| compound | case | theory | result |
|---|---|---|---|
| gaseous SbOCl⁻ | doublet, anion of: chlorooxoantimony | ωB97X-D3(BJ) | Sb-O distance 1.837 Å; Sb-Cl distance 2.502 Å; Cl-Sb-O angle 104 degrees |
| second transition state in the aqueous cleavage of the Sb-O bond of Sb(OH)2-OSb(OH)2 (a cluster model of the native oxide of a III-V compound of Sb) by OH⁻ | 3 further explicit waters, etchant at 1 mol/L, associative path; at this point: Sb-O forms and Sb-O breaks | B3LYP-D4/C-PCM | Sb-O distance (bond to the leaving group) 3.531 Å; magnitude of the imaginary frequency 53 cm-1 |
| the third intermediate in the aqueous cleavage of the Sb-O bond of Sb(OH)2-OSb(OH)2 (a cluster model of the native oxide of a III-V compound of Sb) by water | 3 further explicit waters, in pure water, associative path; at this point: adduct | B3LYP-D4/C-PCM | Sb-O distance (bond to the leaving group) 2.616 Å |
| the second transition state in the aqueous cleavage of the Sb-O bond of Sb(OH)2-OSb(OH)2 (a cluster model of the native oxide of a III-V compound of Sb) by HF with H3O⁺ | 3 further explicit waters, etchant at 1 mol/L, its parts already together, associative path; at this point: H transfer | B3LYP-D4/C-PCM | Sb-O distance (bond to the leaving group) 2.080 Å; magnitude of the imaginary frequency 245 cm-1 |
| gaseous SbO2Cl | name: chlorodioxoantimony | ωB97X-D3(BJ) | Sb-O distance (center to ligand) 1.783 Å; Sb-Cl distance 2.285 Å; Cl-Sb-O angle 111 degrees; O-Sb-O angle 138 degrees |
| gaseous Sb(OH)3⁺ | doublet, cation of: trihydroxoantimony | ωB97X-D3(BJ) | Sb-O distance (center to ligand) 1.892 Å; O-Sb-O angle 104 degrees |
| gaseous Sb(OEt)⁻ | doublet, anion of: ethoxoantimony | ωB97X-D3(BJ) | Sb-O distance 2.045 Å |
| second intermediate in the aqueous cleavage of the Sb-O bond of Sb(OH)2-OSb(OH)2 (a cluster model of the native oxide of a III-V compound of Sb) by F⁻ | 3 further explicit waters, etchant at 1 mol/L, associative path; at this point: adduct | B3LYP-D4/C-PCM | Sb-O distance (bond to the leaving group) 2.416 Å; Sb-F distance (new bond) 2.066 Å; angle between the new bond and the bond to the leaving group 166 degrees |
| first intermediate in the aqueous cleavage of the Sb-O bond of Sb(OH)2-OSb(OH)2 (a cluster model of the native oxide of a III-V compound of Sb) by HCl | 3 further explicit waters, etchant at 1 mol/L, its parts already together, associative path; at this point: adduct | B3LYP-D4/C-PCM | Sb-O distance (bond to the leaving group) 2.062 Å; Sb-Cl distance (new bond) 2.836 Å; angle between the new bond and the bond to the leaving group 159 degrees |